First-principles data

O4UYb in R-3m | HSE06 hybrid DFT | theoretical VBM–CBM gap: 1.95 eV
InLaMgSe3 in Cmcm | r2SCAN+rVV10 | theoretical VBM–CBM gap: 1.92 eV
ClHg2In in Cmcm | HSE06 hybrid DFT | theoretical VBM–CBM gap: 0.00 eV
C8H28Cu2N12O6S6 in P-1 | r2SCAN+rVV10 | theoretical VBM–CBM gap: 2.03 eV
Pd2S3 in Cmcm | HSE06 hybrid DFT | theoretical VBM–CBM gap: 1.11 eV
Mg(ClO2)2·6H2O in P42/nmc | HSE06 hybrid DFT | theoretical VBM–CBM gap: 5.12 eV
Sr2AtO6H in P1 | HSE06 hybrid DFT | theoretical VBM–CBM gap: 2.90 eV
C16H12CoN6S2 in C2/c | HSE06 hybrid DFT | theoretical VBM–CBM gap: 3.33 eV
I6Na2PmRb in R3 | HSE06 hybrid DFT (remark: 4f levels left out) | theoretical VBM–CBM gap: 4.36 eV
Cu3Pt3S8 in R-3m | HSE06 hybrid DFT | theoretical VBM–CBM gap: 0.00 eV
BaTeO4 in P21/c | GW (G0W0 from r2SCAN) | theoretical VBM–CBM gap: 5.15 eV
SrCoPuO5 in C2/c | HSE06 hybrid DFT | theoretical VBM–CBM gap: 1.77 eV